Computed values

formula, symmetry, functional, formation energy from the elements [eV atom⁻¹]
ordered Mg0.5Zn0.5HfAl4, "Imm2, no. 44", DFT-r2SCAN, -0.3